Computed values

Compound & System & Functional & d$_{reactant}$(Ag-C), leaving ligand [Å] & Total bond order to the leaving ligand (Wiberg-Mayer analysis) & Relaxed force constant of the breaking bond [N/m] & Atoms-in-molecules (AIM) charge on the leaving ligand in the reactant [e] & non-ZPE-corrected dissociation energy to fragments in their unrelaxed geometries [kJ mol⁻¹] \\
\hline
gas-phase reaction Ag(hfac)(CNMe) → Ag(hfac) + CNMe & CNMe: methyl isocyanide, hfac: hexafluoroacetylacetonato & PBE0-D3(BJ) & 2.011 & 0.56 & 159 & 0.13 & 161 \\